Simulation summary

InSb (F-43m) with C replacing 1.56% of the Sb atoms (2.3×10²⁰ cm⁻³), periodic impurity array (q = 0), undoped r2SCAN+rVV10 latt. params., w/o SOC by TASK on r2SCAN geometries (remark: the same calculation in HSE06 missed its lab check) => rise of the absorption edge (undoped host with as many holes in rigid bands) 0.271 eV, optical effective mass (undoped host with as many holes in rigid bands) 0.352 m_e, unscreened plasma energy (undoped host with as many holes in rigid bands) 0.939 eV
ZnTe (F-43m) with N on 1.56% of the Te sites (2.8×10²⁰ cm⁻³), periodic array of neutral dopants, at the undoped r2SCAN+rVV10 lattice, no spin-orbit coupling by TASK on r2SCAN geometries (remark: the same calculation in HSE06 missed its lab check) => rise of the absorption edge (undoped host with as many holes in rigid bands) 0.199 eV, optical effective mass (undoped host with as many holes in rigid bands) 0.507 m_e, unscreened plasma energy (undoped host with as many holes in rigid bands) 0.869 eV
wurtzite CdS (P6₃mc) in which 2.78% of the Cd sites hold Al, a dopant density of 5.5×10²⁰ cm⁻³, periodic impurity array (q = 0), undoped r2SCAN+rVV10 latt. params., w/o SOC by DFT-r2SCAN (remark: the same calculation in HSE06 missed its lab check) => rise of the absorption edge (undoped host with as many electrons in rigid bands) 1.090 eV, optical effective mass (undoped host with as many electrons in rigid bands) 0.375 m_e, unscreened plasma energy (undoped host with as many electrons in rigid bands) 1.43 eV
Sn-substituted InN (P63mc, In-site dopant fraction 6.25%, dopant concentration 2.0×10²¹ cm⁻³), neutral dopants arranged periodically, fixed undoped r2SCAN cell, without spin-orbit interaction by DFT-r2SCAN (remark: the same calculation in HSE06 missed its lab check) => rise of the absorption edge (undoped host with as many electrons in jellium) 2.300 eV, optical effective mass (undoped host with as many electrons in jellium) 0.577 m_e, unscreened plasma energy (undoped host with as many electrons in jellium) 2.19 eV
wurtzite CdS (P63mc) with I on 2.78% of the S sites (5.5×10²⁰ cm⁻³), periodic array of neutral dopants, at the undoped r2SCAN+rVV10 lattice, no spin-orbit coupling by DFT-r2SCAN (remark: the same calculation in HSE06 missed its lab check) => rise of the absorption edge (undoped host with as many electrons in rigid bands) 1.090 eV, optical effective mass (undoped host with as many electrons in rigid bands) 0.375 m_e, unscreened plasma energy (undoped host with as many electrons in rigid bands) 1.43 eV
Zn2SnO4 (P4122) with 12.5% Ga substitution for Zn (3.1×10²¹ cm⁻³), dopants: neutral and periodic, site neighbors: 6 O, lattice: undoped r2SCAN, site symmetry: 2, SOC: off by TASK on r2SCAN geometries (remark: the same calculation in HSE06 missed its lab check; another form is close in energy, and other methods may prefer it) => rise of the absorption edge (undoped host with as many electrons in rigid bands) 1.800 eV, optical effective mass (undoped host with as many electrons in rigid bands) 0.619 m_e, unscreened plasma energy (undoped host with as many electrons in rigid bands) 2.62 eV
InP (F-43m) with Hf replacing 3.12% of the In atoms (6.1×10²⁰ cm⁻³), periodic impurity array (q = 0), undoped r2SCAN+rVV10 latt. params., w/o SOC by DFT-r2SCAN (remark: the same calculation in HSE06 missed its lab check; dopant states pin the Fermi level, so the carrier count is an estimate) => rise of the absorption edge (undoped host with as many electrons in rigid bands) 0.554 eV, optical effective mass (undoped host with as many electrons in rigid bands) 0.182 m_e, unscreened plasma energy (undoped host with as many electrons in rigid bands) 0.747 eV
GaAlAs2 (P-4m2) doped with silicon to 6.8×10²⁰ cm⁻³ (6.25% of the gallium sites), ordered alloy, neutral dopants in a periodic supercell, undoped r2SCAN lattice parameters, without SOC by LAK on r2SCAN geometries (remark: the same calculation in HSE06 missed its lab check; the sampled k-points may miss some valleys) => rise of the absorption edge (undoped host with as many electrons in jellium) 0.248 eV, optical effective mass (undoped host with as many electrons in jellium) 0.354 m_e, unscreened plasma energy (undoped host with as many electrons in jellium) 1.63 eV